Computed values

PET-OMat-S (machine-learned potential) gives V_{Ge}^{×} in AuGeAs2 (I-42d) (32-atom host supercell, chemical potentials taken from the elemental phases) an E_form of 1.96 eV.
DFT (PBEsol) gives V_{Sc}^{×} in ScZn2 (P63/mmc) (cell size N_atoms = 36) a density of states within about 0.4 eV of the Fermi energy of 0.775 states/eV per atom.
DFT (r2SCAN) gives V_{N}^{×} (site 6 of 6) in Cr3NbTi2N6 (P3m1) (cell size N_atoms = 48) an average outward displacement of the defect's nearest neighbors of 0.022 Å and a maximum host-atom displacement of 0.057 Å.
BEEF-vdW predicts that Li_{i}^{×} in VB2F8 (C2/m) (cell size N_atoms = 33) has a calculated widest band gap in the vicinity of the Fermi level of 0.906 eV and a calculated electronic gap between occupied and empty levels of 0.000 eV.
DFT (r2SCAN) predicts that the (100) surface of BaAuIn2Si (I4mm) (6.9 Å film) has a WF of 3.61 eV.
DFT-LDA gives Mn3FePdNi5 (Pmm2) (remark: doubtful: it includes the strain energy of another functional's geometry) an E_f of 0.14 eV atom⁻¹.
DFT (PBEsol) predicts that the (010) surface plane of VMo (Pmmn) (slab thickness = 13.0 Å) has a specific surface energy of 3.01 J/m².
PET-OMAD-S (machine-learned potential) gives the (001) surface plane of Rb2MoO2S2 (C2/c) (slab thickness = 8.4 Å) a specific surface energy of 0.12 J/m².
MS-PBEl gives F_{O} (site 8 of 9) in aluminum oxide (Pm) (1 in every 18 substituted) (remark: doubtful: it includes the strain energy of another functional's geometry) an energy of substitution of 2.87 eV.
TPSSh gives Ge_{Si} in high-temperature barium metasilicate (dopant: Ge, 12.5%) a calculated widest band gap in the vicinity of the Fermi level of 5.734 eV and a calculated electronic gap between occupied and empty levels of 5.734 eV.
HSE12s predicts that V_{Pb}^{×} in Cs2AgPbCl6 (I4/m) (cell size N_atoms = 40) (remark: doubtful: the average over energy may be far from the value at the Fermi level itself, and can even change the other way) has a density of states within about 0.4 eV of the Fermi energy of 0.118 states/eV per atom.
r2SCAN+D3(BJ) gives NbSn2S6 (C2/m) an a-axis length of 13.28 Å, a lattice parameter b of 3.554 Å, a unit cell dimension c of 8.718 Å, a crystal density of 4.335 g/cm3, a mean distance to the closest neighbouring atom of 2.507 Å and an angle between the a and c axes of the conventional cell of 103.3 °.